DFT results

LaYGeMoO8 (I-4, no. 82)
functional: AM05
remark: doubtful: it includes the strain energy of another functional's geometry
E_form: -2.6 eV per atom

Pt6TiAl (P4/mmm, no. 123)
functional: r²SCAN+SOC
E_form: -0.8 eV per atom

α-ZrSi
functional: optPBE-vdW
E_form: -0.9 eV per atom
measured: formation enthalpy -37 kcal/mol (FeB type, 298 K)

CuSiAsTe (R3m)
functional: DFT (LDA)
E_form: 0.1 eV per atom

CuW2Ta2 (C2/m, no. 12)
functional: PET-MAD-S 1.6 (machine-learned potential)
E_form: 0.2 eV per atom

MgSrBaTe3 (Cmcm, no. 63)
functional: optB88-vdW
remark: doubtful: it includes the strain energy of another functional's geometry
E_form: -1.5 eV per atom

InAlO2 (I4mm, no. 107)
functional: MACE-MPA-0 (machine-learned potential)
E_form: -2.0 eV per atom

CsLi2TeBr (I4mm)
functional: DFT (r2SCAN)
E_form: -1.5 eV per atom